Relaxed structures from a DFT study of the recoil ejection of Br from the surface of a rearranged form of bare monoclinic HfO2(001), then modified (O replaced by 2 Br: 2.8 per nm²)

They can include metastable forms, forms that only their symmetry keeps from distorting, and reference structures, such as a clean host or a free molecule. Many lattices were held, and may come from another functional. Learned potentials proposed many of the starting structures, and made any amorphous part.

A slab (6 Br, 32 Hf and 61 O atoms), relaxed in r2SCAN with the first 24 atoms held:
99
Lattice="10.179 0 0 0 10.3684 0 0 0 26.6" pbc="T T F"
O 4.043 3.686 2
O 9.132 3.686 2
O 4.043 8.87 2
O 9.132 8.87 2
O 1.29 1.035 2.263
O 6.38 1.035 2.263
O 1.29 6.219 2.263
O 6.38 6.219 2.263
Hf 2.806 4.949 2.895
Hf 7.896 4.949 2.895
Hf 2.806 10.133 2.895
Hf 7.896 10.133 2.895
Hf 0.106 2.399 3.099
Hf 5.196 2.399 3.099
Hf 0.106 7.583 3.099
Hf 5.196 7.583 3.099
O 1.55 3.67 3.667
O 6.64 3.67 3.667
O 1.55 8.854 3.667
O 6.64 8.854 3.667
O 3.633 1.3 3.998
O 8.723 1.3 3.998
O 3.633 6.484 3.998
O 8.723 6.484 3.998
O 9.011 3.979 4.549
O 3.922 3.971 4.576
O 3.926 9.167 4.573
O 9.01 9.17 4.592
O 0.851 1.623 5.015
O 5.947 1.614 5.003
O 0.849 6.813 5.011
O 5.956 6.789 4.993
Hf 7.565 2.814 5.446
Hf 2.47 7.996 5.441
Hf 2.473 2.812 5.455
Hf 7.57 7.991 5.459
Hf 4.754 0.226 5.819
Hf 9.842 0.233 5.846
Hf 4.757 5.406 5.817
Hf 9.823 5.398 5.804
O 1.257 4.21 6.24
O 1.273 9.409 6.248
O 6.349 9.393 6.245
O 6.312 4.143 6.296
O 8.263 6.449 6.703
O 3.168 6.475 6.702
O 3.181 1.293 6.751
O 8.247 1.297 6.759
O 8.707 3.829 7.077
O 3.61 9.018 7.132
O 3.569 3.811 7.15
O 8.704 8.967 7.177
O 5.507 6.156 7.639
O 0.414 0.94 7.714
O 5.531 0.976 7.713
O 0.397 6.103 7.707
Hf 2.04 4.953 8.04
Hf 2.065 10.159 8.047
Hf 7.2 4.973 8.063
Hf 7.18 10.101 8.074
Hf 4.328 7.561 8.408
Hf 4.329 2.394 8.48
Hf 9.255 2.383 8.501
Hf 9.399 7.5 8.54
O 0.789 3.532 8.848
O 0.936 8.668 8.827
O 6.005 8.652 8.82
O 5.703 3.822 8.969
O 2.787 6.49 9.303
O 7.741 6.549 9.272
O 7.913 1.079 9.429
O 2.818 1.271 9.443
O 8.091 3.763 9.565
O 3.295 9.149 9.748
O 3.082 3.965 9.766
O 8.371 9.002 9.782
O 10.139 1.618 10.346
O 5.197 1.744 10.349
O 5.069 6.85 10.397
Hf 1.577 2.698 10.532
O 0.034 6.897 10.521
Hf 6.799 7.878 10.628
Hf 1.677 8.126 10.689
Hf 6.494 3.231 10.765
Hf 4.216 0.102 11.007
Hf 9.036 0.09 11.018
Hf 3.765 5.47 10.958
O 5.861 9.551 11.215
O 0.583 9.598 11.341
O 5.126 4.283 11.684
O 0.762 3.957 11.782
O 2.184 6.352 11.866
Br 7.717 5.479 12.249
Hf 0.256 5.726 12.174
Br 7.775 1.825 12.702
Br 2.989 1.889 12.686
Br 8.215 8.7 12.929
Br 3.292 8.88 12.93
Br 0.369 6.141 14.643
